First-principles data

[RPBE//rev-vdW-DF2] reaction Rh(CH2CHCH2)(CO)2* → Rh(CH2CHCH2)(CO)* + CO* on Si-terminated MnP-type RhSi(011) (axes b < a < c) precovered with 3.8 CH2CHCH2 per nm², 1.58 nm² cell (remark: the layer has a lower arrangement that the search missed; the layer rearranges into a higher form than its reference, and a lower one may exist; the clean surface's value is doubtful): difference in gas-referenced transition-state energy between the covered and clean surfaces (covered − clean) = 1.99 eV
[RPBE//rev-vdW-DF2] reaction TiF4* → TiF3* + F* on Al-terminated γ-TiAl(110) precovered with 8.8 CH3 per nm², 1.37 nm² cell (remark: the layer has a lower arrangement that the search missed; the barrier may be too high, as the path starts above the reactants' lowest state; the surface itself rearranges; the layer rearranges into a higher form than its reference, and a lower one may exist; the search may have missed a lower arrangement of the layer; may include a further rebuilding of the surface; the layer is metastable): difference in gas-referenced transition-state energy between the covered and clean surfaces (covered − clean) = 2.31 eV
[optB88-vdW//rev-vdW-DF2] Cl loss from adsorbed Al(CH3)2Cl to give Al(CH3)2* and Cl* on the Al/Co termination of CoAl(110) after preadsorption of 6.6 CH3/nm², 0.91 nm² cell (remark: the same calculation in rev-vdW-DF2 missed its lab check on clean surfaces' barriers; the barrier may be too high, as the path starts above the reactants' lowest state; the saddle has no imaginary mode on a rigid slab; the layer rearranges into a higher form than its reference, and a lower one may exist; the clean surface's value is doubtful): difference in gas-referenced transition-state energy between the covered and clean surfaces (covered − clean) = 1.75 eV
[r²SCAN+rVV10//rev-vdW-DF2] the reaction RuCl4* → RuCl3* + Cl* on Ru(0001) precovered with 5.9 Cl per nm², 1.02 nm² cell (remark: the same calculation in rev-vdW-DF2 missed its lab check on clean surfaces' barriers; the barrier may be too high, as the path starts above the reactants' lowest state; only an estimate, as no saddle converged; may be bound too weakly, as this method favours another spin): difference in gas-referenced transition-state energy between the covered and clean surfaces (covered − clean) = 3.89 eV
[rev-vdW-DF2] Si3H8(a) → SiH3SiHSiH3(a) + H(a) on Si-terminated TaSi2(10-12) predosed to a coverage of 7.9 Br atoms/nm², 1.53 nm² cell (remark: this method missed its lab check on clean surfaces' barriers; the layer has a lower arrangement that the search missed; the surface itself rearranges; the layer rearranges into a higher form than its reference, and a lower one may exist; may include a further rebuilding of the surface; only an estimate, as no saddle converged; it binds differently on the clean surface): difference in gas-referenced transition-state energy between the covered and clean surfaces (covered − clean) = 2.25 eV
[optB88-vdW//rev-vdW-DF2] dissociation of adsorbed CH3CH(CH3)OH into adsorbed CH3CH(CH2)OH and H on Br-precovered Mo(110) (5.3 Br atoms per nm²), 1.12 nm² cell (remark: the same calculation in rev-vdW-DF2 missed its lab check on clean surfaces' barriers): difference in gas-referenced transition-state energy between the covered and clean surfaces (covered − clean) = 0.44 eV
[RPBE//rev-vdW-DF2] Rh(acac)3* ⟶ Rh(CH3C(O)CHC(CH2)O)(acac)2* + H* over Rh(111) at a precoverage of 3.2 C2H5 nm⁻², 1.57 nm² cell, acac: acetylacetonate: difference in gas-referenced transition-state energy between the covered and clean surfaces (covered − clean) = 2.18 eV
[r²SCAN+rVV10//rev-vdW-DF2] the reaction Al(CH3)2Cl* → Al(CH3)2* + Cl* on Al-terminated Al3Ti(110) precovered with 3.6 CH3CH(CH3)O per nm², 1.4 nm² cell (remark: the same calculation in rev-vdW-DF2 missed its lab check on clean surfaces' barriers; the saddle has no imaginary mode on a rigid slab; the layer rearranges into a higher form than its reference, and a lower one may exist; it binds differently on the clean surface; the clean surface's value is doubtful): difference in gas-referenced transition-state energy between the covered and clean surfaces (covered − clean) = 0.66 eV